Calculated properties

Formula & System & Theory & Remark & gas-phase electronic term ΔE‡_gas of the Gibbs energy of activation at 25 °C [kJ/mol] & Continuum solvation term of the activation Gibbs energy ΔG‡ at 25 °C [kJ/mol] & ZPE correction to the activation free energy at 25 °C [kJ/mol] & Thermal enthalpy component of the free energy barrier at 25 °C [kJ/mol] & -TΔS term in the Gibbs free energy barrier at 25 °C [kJ/mol] \\
\hline
oxidation by aqueous H$_{2}$O$_{2}$ of the Si–Si bond in silicon modeled as a Si(SiH$_{3}$)F$_{2}$–SiH$_{3}$ cluster & [etchant] = 1 mol/L, no additional explicit waters, single-step oxidation & ωB97M-V/SMD//B3LYP-D4 & this method missed its lab check; a closed shell was kept, though an open one is lower; probably too high, as this functional overestimates saddles with a long O-O bond & 95.3 & 0.0 & 0.6 & 0.0 & 41.6 \\
the aqueous oxidation of the Si-H bond of Si(OSiH3)3-H (a cluster model of silicon's native oxide) by Br2 & 3 further explicit waters, etchant at 1 mol/L, one-step oxidation & ωB97M-V/SMD//B3LYP-D4 & this method missed its lab check & -21.6 & 22.3 & 4.9 & 0.7 & 57.7 \\